Calculated properties

At the r2SCAN with semicore states level, the 48 Ga atoms in amorphous In-Ga-Zn oxide (In:Ga:Zn = 1:4:1) (defect-free, quenched sample 4) (remark: such values missed their lab check; a learned potential made the glass) shows a mean abs(C_Q) of Ga-71 over all sites of 17.2 MHz, a ⁷¹Ga QCC C_Q (mean magnitude over the 27 atoms with oxygen coordination number 4) of 18.1 MHz and a ⁷¹Ga QCC C_Q (mean magnitude over the 19 atoms with oxygen coordination number 5) of 16.3 MHz.
At the r2SCAN+rVV10 level, a cluster of 6 Sn atoms on the bare TaC(100) surface (unreacted with the surface) (remark: this method missed its lab check; a larger cell may hold a lower, longer shape) shows an E_upright/heaped − E_flat of 0.59 eV.
At the B3LYP-D4/C-PCM level, the cleavage of the Si–Br bond in Si(SiH3)3–Br (a cluster model of halogen-etched silicon) by HF in aqueous solution (3 further explicit waters, etchant at 1 mol/L, associative path) (remark: this method missed its lab check) shows a free energy difference at 25 °C between the two points that fix the ωB97M-V barrier (upper minus lower) of 40.6 kJ/mol.
According to PBEsol ΔSCF on HSE06 geometries, a Si atom (bonded to 1 O at 1.62 Å and 3 Si at 2.31 to 2.32 Å; bonded to the added O; 8.7 Å into the Si from the other interface) at interstitial O (charge 0; 8.1 Å into the Si from the interface) in a stack of compressively strained SiO2/Si(001) (1.5% biaxial) (remark: atoms' shifts narrowly missed their lab check; one small model of the interface; the frozen core made Si's shifts 12% too large in test molecules) has a Si 2p binding energy shift with respect to the average in the interior of defect-free silicon of 0.50 eV, an initial-state contribution to the Si 2p core-level shift relative to the mean line position inside the defect-free Si of 0.23 eV and a Si 2p final-state shift, referenced to the mean peak position in the interior of the pristine Si of 0.27 eV.
According to r2SCAN+rVV10 on rescaled rev-vdW-DF2 geometries, a single Pd impurity on a lattice site in the uppermost plane of the stepped (10-15) surface of Ru (remark: the same calculation in rev-vdW-DF2 missed its lab check on pure metals) has a substitutional formation energy E_form (Pd supplied by solid palladium, Ru removed to solid ruthenium) of -0.61 eV and a solute segregation energy (zero at the corresponding site 3.9 Å deep, negative where this site is more stable) of -1.13 eV.
According to LAK ΔSCF on r2SCAN geometries, an O atom (neighbours Zn at 1.97 Å (which has 4 O), In at 2.04 Å (4 O), In at 2.10 Å (6 O); 2.36 Å from the defect) at interstitial H (charge -1; as H on metal; nearest metals Zn at 1.6 Å, Zn at 1.7 Å, Zn at 2.0 Å, Zn at 2.6 Å and Zn at 3.4 Å) in amorphous indium-zinc oxide (1:3 In:Zn) (remark: not checked against measurements; a learned potential made the glass; usually not the lowest form at this charge; without the cell's charged background, about 0.2 eV higher per unit of positive charge) has an O 1s binding energy relative to the average for oxygen in the defect-free film of -0.49 eV.
At the rev-vdW-DF2 level, the reaction CHCHCHCHCC* → CCHCHCHCC* + H* on Rh(100) (remark: this method missed its lab check) shows an activation energy (E_a) relative to the adsorbed reactant state of 0.63 eV.
According to HSE06 hybrid DFT, Br on the O site (Br_O) in β-gallia in C2/m, no. 12 (charge +2, spin 1/2, on the O site with 3 Ga at a mean 1.91 Å, about C1 symmetry, nucleus: O with 3 Ga at 1.93 to 2.16 Å, with the most spin) (remark: this charge is never the stable one) has a ¹⁷O Fermi contact term of -73.3 MHz, a ¹⁷O anisotropic hfi parameter (A∥ − a)/2 of -102 MHz, a ¹⁷O quadrupole coupling constant of -9.35 MHz, an EFG asymmetry (V_xx − V_yy)/V_zz of 0.48, a spin-up minus spin-down electron count in the atom's Voronoi cell of 0.645 electrons and an integrated s spin density inside the atomic PAW sphere of 0.014 electrons.
According to HSE06 on r2SCAN geometries, an O atom (bonded to 2 In and 2 Zn; 3.93 Å from the defect) at interstitial H (charge +1; as a hydroxyl; nearest metals Zn at 2.4 Å, In at 2.7 Å, In at 2.7 Å, Zn at 2.9 Å and Zn at 3.0 Å) in amorphous In-Ga-Zn oxide (In:Ga:Zn = 2:1:3) (remark: such values missed their lab check; a learned potential made the glass) has a C_Q (e²qQ/h) of ¹⁷O of -1.98 MHz.
According to G0W0@ωB97X-D3(BJ)//ωB97X-D3(BJ), gaseous S(OiPr)2 (name: diisopropoxosulfur) has a binding energy of the occupied level numbered 13 from the HOMO, degenerate sets counted once of 15.8 eV, a binding energy of the occupied level numbered 14 from the HOMO, degenerate sets counted once of 17.5 eV, a binding energy of the occupied level numbered 15 from the HOMO, degenerate sets counted once of 19.1 eV and a binding energy of the occupied level numbered 16 from the HOMO, degenerate sets counted once of 19.8 eV.
According to r2SCAN meta-GGA, the Ga–Hf complex (Ga_Al–Hf_Al) in wurtzite aluminium nitride in P63mc, no. 186 (in its lowest form at each charge) (remark: not checked against measurements) has an Ω_rel for q = -1 with E_F at the valence-band maximum of 16.2 Å3, a trace of the relaxation volume tensor for q = -1, E_F at the CBM of 9.5 Å3, a sensitivity of the defect formation energy to biaxial tensile strain in the (001) plane, charge state -1, electron chemical potential at the VBM of -409 meV/%, a strain sensitivity of the defect formation energy under [100] uniaxial tensile stress, signed minimum over orientations (q = -1, Fermi level at VBM) of -160 meV/% and a formation energy change per unit tensile strain under [100] uniaxial stress, highest value over orientations, q = -1, E_F at the valence band maximum of -139 meV/%.
According to RPBE, a single Fe adatom at an A step (with a square microfacet) of Zn(0001) (remark: the same calculation in r2SCAN+rVV10 missed its lab check on barriers; the adatom is metastable, as it's lower once it enters or rearranges the surface; it may sink or react before it hops; probably depends on the cell's size) has a migration barrier on the upper terrace, by hopping of 0.001 eV.
According to r2SCAN ΔSCF, Ca on Hf's site next to interstitial Cu in monoclinic HfO2 in P21/c (charge -1, atom: Cu with 4 O at 1.88 to 2.37 Å, 3 Hf at 2.63 to 2.84 Å and 1 Ca at 2.68 Å, part of the defect) (remark: such values missed their lab check, which had only other elements) has a Cu 2p core-level binding energy shift relative to substitutional Cu on the Hf site in charge state -3 of 2.69 eV, an initial-state contribution to the Cu 2p core-level shift relative to substitutional Cu on the Hf site in charge state -3 of 3.00 eV and a final-state relaxation contribution to the Cu 2p BE shift (reference: Cu on the Hf sublattice at charge -3) of -0.31 eV.
At the r2SCAN+rVV10//rev-vdW-DF2 level, the reaction HCHO* → HCO* + H* on Mo(110) precovered with 1.8 CH2CHCHCH2 per nm² (1.12 nm² cell) (remark: not checked against measurements; the layer has a lower arrangement that the search missed) shows a reaction energy for separately adsorbed reactants and products of -0.68 eV.
According to HSE06 hybrid DFT, P on Si's site next to Sn on Si's site in alpha-quartz SiO2 in P3221 (charge 0, spin 1/2, about C1 symmetry, nucleus: O with 1 P at 1.49 Å and 1 Sn at 2.17 Å, 2.17 Å from the atom with the most spin) has a ¹⁷O Fermi contact term of -147 MHz, a ¹⁷O anisotropic hfi parameter (A∥ − a)/2 of -19.3 MHz, a ¹⁷O quadrupole coupling constant of -4.96 MHz, an EFG asymmetry (V_xx − V_yy)/V_zz of 0.59, a spin-up minus spin-down electron count in the atom's Voronoi cell of 0.137 electrons and an integrated s spin density inside the atomic PAW sphere of 0.016 electrons.
At the ωB97M-V//ωB97X-D3(BJ) level, the gas-phase protolysis TaBr5 + (CH3)2NNH2 → Ta(CH3N(CH3)NH)Br4 + HBr (remark: this method missed its lab check on transition metals' reaction enthalpies) shows an enthalpy change of the reaction at 298 K of -41.8 kJ/mol, a Gibbs free energy change for the reaction at 100 °C and 1 bar of -32.9 kJ/mol, a Gibbs free energy change for the reaction at 200 °C and 1 bar of -30.6 kJ/mol, a Gibbs free energy change for the reaction at 300 °C and 1 bar of -28.6 kJ/mol and a Gibbs free energy change for the reaction at 400 °C and 1 bar of -26.6 kJ/mol.